First-principles data

CH2CHCHCO/Ru(0001) adsorption system
functional: r²SCAN+rVV10//rev-vdW-DF2
remark: the same calculation in rev-vdW-DF2 missed its lab check on binding energies
harmonic free energy of adsorption at 10 Pa (200 °C): -2.28 eV
harmonic free energy of adsorption at 10 Pa (300 °C): -1.97 eV
harmonic free energy of adsorption at 10 Pa (400 °C): -1.67 eV

aqueous oxidation of the Si-H bond of Si(OSiH3)3-H (a cluster model of silicon's native oxide) by H2O2 with HF, 3 extra explicit H2O, preassociated etchant at 1 mol/L, multistep oxidation
functional: PBE0-D3(BJ)/SMD//B3LYP-D4
remark: this method missed its lab check; the change with temperature is unreliable
log10 of the Eyring rate per bond in s⁻¹ (80 °C, 1 mol/L of preassociated etchant): -4.1

CHCHCHCCCHO* → CHCCCHO* + C2H2* on Mo(110)
functional: r²SCAN+rVV10//rev-vdW-DF2
remark: the same calculation in rev-vdW-DF2 missed its lab check
activation barrier from the adsorbed reactant: 0.38 eV

vacuum-separated HfO2 (110) slab containing 6 cation planes and constructed from the tetragonal structure (space group P42/nmc), orientation given for a 3.6 × 3.6 × 5.2 Å bulk cell, each surface carrying 2 adsorbed HF per 26 Å²
functional: HSE06 on r²SCAN+rVV10 geometries
remark: this method missed its lab check; it may have no barrier to the lower form; sensitive to the arrangement of H; only metastable; the k-mesh can miss a band edge
ionisation energy (from the bulk band edge, mean of both faces): 8.23 eV

amorphous-phase InGaZnO4, Ga atom (bonded to 4 O; 3.01 Å from the defect) at an O vacancy (charge +2; the missing O was bonded to 2 In and 2 Zn; nearest metals Zn at 2.2 Å, In at 2.4 Å, In at 2.4 Å, Ga at 3.0 Å and Zn at 3.5 Å)
functional: LAK on r²SCAN geometries
remark: such values missed their lab check; a learned potential made the glass; includes a lasting rearrangement of the glass
quadrupole coupling C_Q of ⁷¹Ga: -11.4 MHz

carbon impurity at a Σ13 (510)/[001] symmetric tilt grain boundary in face-centered cubic copper, interstitial, 1.02 solute atoms/nm²
functional: LAK + Landauer transport
remark: the same calculation in r2SCAN missed its lab check on pure metals' clean boundaries; may not be converged
specific resistance added to the clean boundary's: 0.136 fΩ m²
specific resistance: 0.251 fΩ m²
mean electron reflection probability: 22.1 %
Landauer conductance per area: 0.8780 ×10¹⁵ S/m²

reaction AlCl* + H* → Al* + HCl* on Al/Sc-terminated Al3Sc(111)
functional: r²SCAN+rVV10//rev-vdW-DF2
remark: the same calculation in rev-vdW-DF2 missed its lab check; only an estimate, as no saddle converged; the top lies below the separated reactants or products
activation barrier from the separately adsorbed reactants: 1.88 eV

wurtzite Al0.83Sc0.17N with La on 8.33% of the cation sites, stress-free, one quasi-random Al36Sc8La4N48 cell, single domain
functional: r2SCAN
remark: not checked against measurements
piezoelectric constant e33: 1.99 C/m²
piezoelectric constant e31: -0.62 C/m²
piezoelectric constant e15: -0.41 C/m²
piezoelectric constant e31,f of a clamped film: -1.50 C/m²